WSi$_2$ [I4/mmm], K$_{\mathrm{W}}$ center, rich limits from the elemental reference phases or the onset of spontaneous vacancy formation, neglecting secondary compound phases by PBEsol on r2SCAN geometries (remark: not checked against measurements; may not be converged with the cell's size) → K impurity formation energy in the W-rich limit, referenced to bulk K 7.70 eV, K impurity formation energy in the Si-rich limit, referenced to bulk K 6.36 eV
IrSi [Pnma], Pd$_{\mathrm{Ir}}$ center by RPBE on r2SCAN geometries (remark: not checked against measurements) → Pd impurity formation energy, referenced to bulk Pd and bulk Ir -0.07 eV
HfC [Fm-3m], Sn on Hf's site, rich limits set by the pure elements or spontaneous vacancies, ignoring other compounds by RPBE on r2SCAN geometries (remark: not checked against measurements) → Sn impurity formation energy in the Hf-rich limit, referenced to bulk Sn 5.06 eV, Sn impurity formation energy in the C-rich limit, referenced to bulk Sn 3.94 eV
Mo [Im$\bar{3}$m], Bi$_{\mathrm{Mo}}$ center by optB86b-vdW on r2SCAN geometries (remark: not checked against measurements) → Bi defect formation energy (reference: elemental bulk Bi) 2.21 eV
Pd$_2$Si [P$\bar{6}$2m], Cd$_{\mathrm{Si}}$ center, most favorable crystallographically distinct site, rich conditions limited only by the pure elements or spontaneous vacancies, no other intermetallics or compounds included by RPBE on r2SCAN geometries (remark: not checked against measurements) → Cd impurity formation energy in the Pd-rich limit, referenced to bulk Cd -0.96 eV, Cd impurity formation energy in the Si-rich limit, referenced to bulk Cd 1.03 eV
single interstitial Zn atom in a-SiBCN:H with 8% H, net charge +2, Fermi energy at midgap, cell average over ground-state sites by PBEsol on r2SCAN geometries (remark: not checked against measurements; the glass is a bond-switching model; charge or spin leaves the guest in some cells; the guest binds to a flaw of the glass in some cells; the glass settled further in some cells; this method may prefer other sites) → solution energy with respect to elemental bulk Zn 1.09 eV, E$_{sol}$ (ref. free Zn atom) -0.50 eV
AlMo$_3$ [Pm$\bar{3}$n], Cr$_{\mathrm{Mo}}$ center, rich limits from the elemental reference phases or the onset of spontaneous vacancy formation, neglecting secondary compound phases by PBEsol on r2SCAN geometries (remark: not checked against measurements) → Cr impurity formation energy in the Mo-rich limit, referenced to bulk Cr 0.47 eV, Cr impurity formation energy in the Al-rich limit, referenced to bulk Cr 0.15 eV
NbB$_2$ [P6/mmm], Ga$_{\mathrm{Nb}}$ center by optB86b-vdW on r2SCAN geometries (remark: not checked against measurements) → Ga impurity formation energy, referenced to bulk Ga and bulk Nb 4.30 eV
Mo$_3$Si [Pm$\bar{3}$n], Ni$_{\mathrm{Mo}}$ center, rich limits from the elemental reference phases or the onset of spontaneous vacancy formation, neglecting secondary compound phases by RPBE on r2SCAN geometries (remark: not checked against measurements) → Ni impurity formation energy in the Mo-rich limit, referenced to bulk Ni 1.15 eV, Ni impurity formation energy in the Si-rich limit, referenced to bulk Ni 0.74 eV
an extra Ni atom in amorphous Al3O3N, charge +3, Fermi level at mid-gap, mean over cells' lowest sites by HSE06 on r2SCAN geometries (remark: not checked against measurements; a learned potential made the glass; the glass settled further in some cells) → E$_{sol}$ (ref. free Ni atom) -0.32 eV
an extra Y atom in amorphous silicon oxycarbide with 9% C and no H, charge +1, Fermi level at mid-gap, mean over cells' lowest sites by HSE06 on r2SCAN geometries (remark: not checked against measurements; the glass is a bond-switching model) → E$_{sol}$ (ref. free Y atom) -5.66 eV
CoSi$_2$ [Fm$\bar{3}$m], Ca$_{\mathrm{Co}}$ center by PBEsol on r2SCAN geometries (remark: not checked against measurements) → Ca impurity formation energy, referenced to bulk Ca and bulk Co 5.04 eV
ZrSi$_2$ [Cmcm], Os$_{\mathrm{Zr}}$ center, rich limits from the elemental reference phases or the onset of spontaneous vacancy formation, neglecting secondary compound phases by PBEsol on r2SCAN geometries (remark: not checked against measurements) → Os impurity formation energy in the Zr-rich limit, referenced to bulk Os 3.50 eV, Os impurity formation energy in the Si-rich limit, referenced to bulk Os 1.22 eV
TiC [Fm$\bar{3}$m], Ir$_{\mathrm{C}}$ center, rich limits from the elemental reference phases or the onset of spontaneous vacancy formation, neglecting secondary compound phases by optB86b-vdW on r2SCAN geometries (remark: not checked against measurements) → Ir impurity formation energy in the Ti-rich limit, referenced to bulk Ir 4.94 eV, Ir impurity formation energy in the C-rich limit, referenced to bulk Ir 5.80 eV
Nb [Im-3m], Os on Nb's site by PBEsol on r2SCAN geometries (remark: not checked against measurements) → Os defect formation energy (reference: elemental bulk Os) -1.10 eV
MoC [P$\bar{6}$m2], Ta$_{\mathrm{Mo}}$ center, rich limits from the elemental reference phases or the onset of spontaneous vacancy formation, neglecting secondary compound phases by RPBE on r2SCAN geometries (remark: not checked against measurements) → Ta impurity formation energy in the Mo-rich limit, referenced to bulk Ta -0.18 eV, Ta impurity formation energy in the C-rich limit, referenced to bulk Ta -0.55 eV
RuSi [Pm$\bar{3}$m], Ca$_{\mathrm{Ru}}$ center by RPBE on r2SCAN geometries (remark: not checked against measurements; may not be converged with the cell's size) → Ca impurity formation energy, referenced to bulk Ca and bulk Ru 4.05 eV
one Ir atom inserted into an a-C:H network containing 36% hydrogen, net charge -1, Fermi energy at midgap, cell average over ground-state sites by HSE06 on r2SCAN geometries (remark: not checked against measurements; the glass is a bond-switching model) → E$_{sol}$ (ref. free Ir atom) -4.16 eV
NbSi$_2$ [P6$_2$22], Ge$_{\mathrm{Nb}}$ center, rich limits from the elemental reference phases or the onset of spontaneous vacancy formation, neglecting secondary compound phases by optB86b-vdW on r2SCAN geometries (remark: not checked against measurements) → Ge impurity formation energy in the Nb-rich limit, referenced to bulk Ge 4.68 eV, Ge impurity formation energy in the Si-rich limit, referenced to bulk Ge 3.08 eV
vanadium interstitial in amorphous Ni$_{50}$Ta$_{50}$, initially placed in the largest voids and relaxed, averaged over sites by r2SCAN meta-GGA (remark: not checked against measurements; a learned potential made the glass) → solution energy with respect to elemental bulk V 0.65 eV, saddle-point energy of the lowest-barrier hop relative to bulk V 1.90 eV
Be_i in amorphous Zr$_{41}$Si$_{11}$N$_{48}$, initially placed in the largest voids and relaxed, averaged over sites by PBEsol on r2SCAN geometries (remark: not checked against measurements; a learned potential made the glass; the glass settled further at some sites) → solution energy with respect to elemental bulk Be -0.48 eV
Ag [Fm$\bar{3}$m], Co$_{\mathrm{Ag}}$ center by RPBE on r2SCAN geometries (remark: not checked against measurements) → Co defect formation energy (reference: elemental bulk Co) 1.34 eV
NbC [Fm-3m], Mn on Nb's site, rich limits set by the pure elements or spontaneous vacancies, ignoring other compounds by optB86b-vdW on r2SCAN geometries (remark: not checked against measurements) → Mn impurity formation energy in the Nb-rich limit, referenced to bulk Mn 1.28 eV, Mn impurity formation energy in the C-rich limit, referenced to bulk Mn 1.15 eV
Sn_i in amorphous HfO$_2$, net charge +4, Fermi energy at midgap, cell average over ground-state sites by DD-PBE0 on r2SCAN geometries (remark: not checked against measurements; a learned potential made the glass) → E$_{sol}$ (ref. free Sn atom) -1.50 eV